Simulation summary

With DFT (LDA), we obtain for hexagonal WAl₅ [P6₃22] a near-Fermi-level density of states (DOS, window half-width ≈ 0.4 eV) of 0.179 states/eV per atom.
With PET-OMat-S+D3(BJ) (machine-learned potential), we obtain for trigonal TiHfS₂Se₂ [P3m1] a formation energy per atom of -1.37 eV/atom.
With EAM (force field), we obtain for L12 Ag₃Au a longitudinal sound velocity v_l (polycrystalline) of 3.512 km s⁻¹, a polycrystalline transverse sound velocity of 1.633 km s⁻¹ and a Debye temperature derived from elastic moduli of 213.8 K.
With PBE+D3(BJ), we obtain for NaCl-type CsF a calculated minimum direct band gap of 5.760 eV.
Calculations on half-Heusler LiAlGe with DFT (r2SCAN) yield a Hill-averaged Poisson ratio of 0.146, a longitudinal sound velocity v_l (polycrystalline) of 6.469 km s⁻¹, a polycrystalline transverse sound velocity of 4.165 km s⁻¹ and a Debye temperature derived from elastic moduli of 520.6 K.
With MACE-MPA-0 (machine-learned potential), we obtain for TlGaSeTe [P42/mcm] an atomic volume of 30.6 Å3/atom.
With PBE+D3(BJ), we obtain for monoclinic GaTaAs₂Br₂ [Pm] (at 1 GPa) a unit-cell parameter a of 5.776 Å, a unit-cell parameter b of 3.573 Å, a cell length c of 6.498 Å, a ρ_calc of 6.958 g cm⁻³, a mean nearest-neighbour (NN) spacing of 2.587 Å and a shortest bond length from Ta to its first coordination sphere of 2.541 Å.
Calculations on GeTeO4 [Cmmm] with DFT-PBEsol yield a harmonic average of the effective mass of holes over crystal directions of 0.548 mₑ.
With PET-OMat-S (machine-learned potential), we obtain for rhombohedral Co₃PdFe₃ [R3] a modulus of rigidity (Hill average) of 45.58 GPa, a Young's modulus (Voigt–Reuss–Hill average) of 124.6 GPa, an elastic stiffness c11 of 248.4 GPa, an elastic stiffness c12 of 118.7 GPa, an elastic stiffness c13 of 103.0 GPa and an elastic stiffness c33 of 260.2 GPa.
Calculations on tetragonal Ba₃SnTi₂O₉ [P4/mmm] (at 15 GPa) with DFT-PBEsol yield a calculated minimum direct band gap of 2.091 eV.
Calculations on orthorhombic ZrNbCu₂ [Amm2] with DFT (r2SCAN) yield a near-Fermi-level density of states (DOS, window half-width ≈ 0.2 eV) of 0.849 states/eV per atom and a mean Fermi speed of 2.101 10⁵ m/s.
With DFT-PBE, we obtain for hexagonal TiAl [P6̄m2] (+2% biaxial strain in the (0001) plane, other dimensions held) (remark: without LO-TO splitting) a highest optical phonon frequency at Γ of 324 cm^-1.